bare NiAl(110), recoil ejection of Al from the surface, kick along the outward normal to the Al atom, which has 6 Al-Ni and 4 Al-Al bonds to the surface and is outermost, 0.92 nm² cell at 0 K; r2SCAN meta-GGA; mean length of its Al-Ni bonds to the surface (before the kick) 2.51 Å; mean length of its Al-Al bonds to the surface (before the kick) 2.88 Å; Bader charge of the kicked Al (before the kick) 1.45 e; mean Bader charge of the Al bonded to it (before the kick) 1.68 e; mean Bader charge of the Ni bonded to it (before the kick) -1.71 e